* a single Co adatom on one layer of pseudomorphic W on Ru(0001): RPBE (remark: the same calculation in r2SCAN+rVV10 missed its lab check on metal adatoms; functionals disagree on its spin; the added element's arrangement is assumed) adatom adsorption energy E_ads (gas-phase atom as zero, negative if bound) -4.289 eV
* gas-phase reaction [Li(OH)]2 → 2 Li(OH): a collision-limit estimate on PBE0-D3(BJ) (remark: not checked against measurements) log10 of an upper bound on the high-pressure rate constant in s⁻¹ at 200 °C -11.2, log10 of an upper bound on the high-pressure rate constant in s⁻¹ at 300 °C -6.3, log10 of an upper bound on the high-pressure rate constant in s⁻¹ at 400 °C -2.9
* Zr5SiSb3 (#193), r2SCAN structure: r2SCAN + spin-orbit coupling ρ₀λ product along a (constant mean free path approximation) 37.4 ×10⁻¹⁶ Ω m², product of bulk resistivity and electron mean free path for current along c, with constant mean free path 21.0 ×10⁻¹⁶ Ω m², resistivity-mean free path product ρλ in the constant-λ approximation (from the orientationally averaged conductivity) 29.7 ×10⁻¹⁶ Ω m²
* hexagonal GaN, V_Ga-H_i, charge -1, spin 1/2, about C1 symmetry, nucleus: N with 4 Ga at 1.95 to 1.96 Å, 2.98 Å from the atom with the most spin, the higher in isotropic coupling's size of 2 such: r2SCAN on HSE06 geometries (remark: in a test radical the isotropic part was over 25% off the all-electron value) ¹⁴N Fermi contact hyperfine constant 5.26 MHz, axial part b of the ¹⁴N hyperfine interaction (A∥ = a_iso + 2b) 2.44 MHz
* body-centered cubic W, tungsten vacancy hopping, path: a nearest-neighbour hop: r2SCAN (remark: a loosely converged saddle) diffusion barrier 1.94 eV
* gaseous RuH(CO)3, name: tricarbonylhydridoruthenium: ωB97M-V//ωB97X-D3(BJ) cation relaxation energy (E_relaxed − E_neutral geometry) -1.76 eV, negative-ion energy change on relaxing from the neutral's geometry -0.29 eV
* SrTiO3 (perovskite), (001) film clamped to the lattice of SrMoO3, space group Ima2: LDA (remark: not checked against measurements) ΔE_strain relative to the unstrained structure 28.0 meV per formula unit, average in-plane normal stress (positive in tension) 4.3 GPa, epitaxial strain (biaxial, positive if tensile) 1.70 %
* a-InGaZnO (In:Ga:Zn = 1:1:2), In atom (bonded to 6 O; 2.91 Å from the defect) at interstitial H (charge +1; as a hydroxyl; nearest metals Ga at 2.4 Å, Zn at 2.5 Å, Zn at 2.6 Å, Zn at 2.8 Å and Ga at 2.9 Å): r2SCAN (remark: not checked against measurements; a learned potential made the glass; without the cell's charged background, about 0.2 eV higher per unit of positive charge; with the core hole its sign may differ) initial-state In 1s core-level shift (CLS) from the mean In binding energy in the defect-free film 0.05 eV, initial-state In 1s core-level binding energy shift relative to the same atom in the defect-free structure 0.29 eV
* bulk-phase Co (P63/mmc), etch reaction Co(s) + 2 HCl(g) + 2 NH3(g) → CoCl2(NH3)2(g) + H2(g): rev-vdW-DF2//r2SCAN+rVV10 (remark: only r2SCAN+rVV10 has a lab check's verdict; another spin state is close in energy) ΔE_rxn per atom removed (overall reaction) -0.55 eV
* CH2NCH_ad → CH2NC_ad + H_ad on IrSi (011) (Si-terminated, axes b < a < c): RPBE//rev-vdW-DF2 (remark: not checked against measurements) reaction energy at infinite separation of the adsorbed species 0.02 eV
* Cr–Mo pair (neutral atoms, isolated), lowest electronic state found, relative to the separate atoms: scalar-relativistic Hartree-Fock (remark: not checked against measurements) interatomic potential at 2 Å 2.549 eV
* Ti(N(CH3)2)3Cp adsorbed on Al-terminated Al3Ti(110): rev-vdW-DF2 (remark: this method missed its lab check) formation energy relative to gas-phase Ti(N(CH3)2)3Cp -1.11 eV, E_f (vs. Ti(s), CH4(g), NH3(g), H2(g)) 8.25 eV
* gas-phase reaction WOCl4 → WOCl3 + Cl: a collision-limit estimate on ωB97M-V//PBE0-D3(BJ) with Lindemann falloff (remark: not checked against measurements) upper bound on the rate constant as log10(k/s⁻¹), 300 °C, 100 Pa N2 -7.3
* diamond cubic Si (#227), Ge_Si-H_i, charge 0, spin 1/2, about C3v symmetry, nucleus: Si with 4 Si at 2.36 Å, 4.46 Å from the atom with the most spin, mean of 3 alike: r2SCAN on HSE06 geometries (remark: this charge is never the stable one; probably depends on the cell's size; the isotropic part lacks core polarization) ²⁹Si Fermi contact term -9.02 MHz, anisotropic ²⁹Si hyperfine constant b (A∥ = a + 2b) -0.34 MHz
* the gas-phase dissociation PHMe2 → PMe2 + H: CCSD(T)//ωB97X-D3(BJ) (remark: not checked against measurements) ΔE_diss(0 K) 3.38 eV
* clean TiN(100) slab, surface Ti atom (bonded to 5 N, and to N of the adsorbate; level with the adsorbate-free surface's top heavy atom; one of 3 alike) beside intact adsorbed Ta(NMe2)5, coverage 0.86 per nm²: PBEsol ΔSCF on r2SCAN+rVV10 geometries (remark: its lab check passed, but had no case like this) Ti 2p3/2 binding energy shift relative to the substrate peak 0.14 eV
* an extra O atom in amorphous Ti35Si22N43, in one cell, at the highest saddle of the easiest endless path, with nearby atoms Si 1.84, Si 1.85, Ti 2.09 Å away, without zero-point energy: r2SCAN (remark: not checked against measurements; for H in metallic glasses such barriers are mostly above the measured ones; a learned potential made the glass) Ea,perm (per atom, vs. triplet O2 gas) -1.85 eV, Ea for diffusion 2.44 eV
* gas-phase dissociative electron attachment e⁻ + V(OMe) → V + OCH3⁻: r2SCAN-D4//ωB97X-D3(BJ) (remark: not checked against measurements; a ground state's spin is unsure) 0 K thermochemical threshold energy 2.98 eV
* zinc-blende GaP (F-43m), interstitial Ga, charge +2, spin 1/2, about Td symmetry, nucleus: P with 5 Ga at 2.41 to 2.46 Å, 2.41 Å from the atom with the most spin, mean of 4 alike: PBEsol on HSE06 geometries Voronoi spin population of the atom 0.041 electrons
* AlMe2Cl adsorbed on hydroxylated α-Al2O3(0001), with 15.3 bridging OH per nm², coverage 0.73 per nm², intact: r2SCAN+rVV10 (remark: not checked against measurements) adsorption energy referenced to half a gas-phase [AlMe2Cl]2 molecule -1.30 eV
* gaseous TaF2⁻, triplet, anion of: tantalum difluoride: ωB97X-D3(BJ) (remark: a ground state's spin is unsure) ZPE 0.084 eV
* the aqueous cleavage of the Ga-N bond of Ga(OH)2(H2O)-NHGa(OH)2(H2O) (a cluster model of GaN) by HO2⁻ (keeping its O-O bond), 3 further explicit waters, etchant at 1 mol/L, a path on which the metal first binds the new group: PBE0-D3(BJ)/SMD//B3LYP-D4 (remark: this method missed its lab check; the metal has fewer neighbors than in many solids, so may react far more easily than its film; the metal may hold too few waters; ωB97M-V's barriers on metals are below measured ones; forms with a further bridge, which can be much lower, were left out) ΔG‡(25 °C, largest rise from reactants or any earlier minimum) 77.5 kJ mol⁻¹, common logarithm of the transition-state theory (TST) rate per bond per second in 1 molar etchant at 25 °C -0.8
* NiSi (#62), unsupported (010) film with a thickness of 0.67 nm, made, 4 atomic layers, with 3.5 N atoms/nm² adsorbed in an ordered layer on the top face, 300 K, current along [100]: PBEsol on rescaled r2SCAN geometries (remark: not checked against measurements) width-normalized ballistic conductance 3.78 G₀/nm, ballistic conductance normalised to cross-sectional area 0.439 ×10¹⁵ S/m², ratio of ballistic conductance per cross-sectional area to that of the bulk 0.671, ratio of electrical conductivity to that of the bulk for a common constant relaxation time 0.378, G_bal/G_bal,clean along the same crystal direction 0.637
* C (Fd-3m), Ga on C's site at the intrinsic stacking fault on (111), charge -1: r2SCAN (VASP) gallium Bader net charge at the nearest site to the fault plane 1.3 e, d_min(Ga–C) at the site closest to the fault plane 1.792 Å, Ga off-site displacement (site nearest the fault plane) 0.01 Å, Q_Bader(Ga), far from the fault 1.3 e, minimum Ga–C distance far from the fault plane 1.780 Å, Ga off-site displacement (far from the fault plane) 0.00 Å
* 4H-SiC, N_i-O_i, 4H polytype, charge +1, Cs symmetry, local vibrational mode: the 4th highest of 5 found about its light atoms: r2SCAN (remark: may lie within the host's longitudinal optical band) mode kinetic energy fraction on the defect N 0.03, mode KE fraction on one C (1.44 Å from defect N) 0.03
* Mg-doped polar orthorhombic HfO2 (Pca2₁) with Mg on 3.12% of cation sites and charge-compensating vacancies on 1.56% of O sites, (111) film at -3% biaxial strain, one quasi-random Hf31MgO63 cell, uniform polarization reversal through the tetragonal structure: r2SCAN (remark: the same calculation in r2SCAN+rVV10 missed its lab check; real films switch at far lower fields) forward intrinsic coercive field (maximum-slope estimate from the switching path) 12.4 MV/cm, homogeneous-switching coercive field from the path's steepest slope, backward 6.9 MV/cm
* gaseous Mn(hfac)2, hfac: hexafluoroacetylacetonato: PBE0-D3(BJ) energy of the quartet relative to the sextet 77.1 kJ/mol
* anatase TiO2:Dy,H (1 Dy replacing Ti, 1 interstitial H, 8-formula-unit cell), lowest arrangement found, stress-free, space group P1: DD-PBE0 on r2SCAN+rVV10 geometries (remark: not checked against measurements; 4f levels left out) calculated energy band gap 3.80 eV
* gas-phase unimolecular decomposition of the CFBr2I cation to CBr2I + F⁺: ωB97M-V//ωB97X-D3(BJ) (remark: not checked against measurements) energy change on dissociation at 0 K 12.17 eV
* gas-phase dissociative ionization e⁻ + Ru(cod)(CO)2 → Ru(cod)(CO) + CO⁺ + 2 e⁻, cod: 1,5-cyclooctadiene: B2GP-PLYP-D3(BJ)//ωB97X-D3(BJ) (remark: not checked against measurements) 0 K thermochemical threshold energy 15.92 eV
* Mg–Br pair (neutral atoms, isolated), lowest electronic state found, head-on collision, by centre-of-mass energy: scalar-relativistic PBE0 (remark: not checked against measurements) apsis of the collision at 1 eV 1.762 Å, apsis of the collision at 3 eV 1.677 Å, apsis of the collision at 10 eV 1.496 Å, apsis of the collision at 30 eV 1.247 Å, apsis of the collision at 100 eV 0.931 Å, apsis of the collision at 1000 eV 0.4746 Å
* quartz (SiO2) (#154), V_O defect, in its lowest form at each charge: DD-r2SCAN (remark: not checked against measurements) relaxation volume of the defect with charge 0 -9.9 Å^3, formation energy sensitivity to equibiaxial tensile strain in the (001) plane for the defect with charge 0, ∂E_form/∂ε 35 meV/%, rate of change of the formation energy with uniaxial-stress tensile strain along [100], q = 0, lowest value over orientations 1 meV/%, highest slope of formation energy vs. tensile strain among defect orientations, uniaxial stress along [100], charge 0 44 meV/%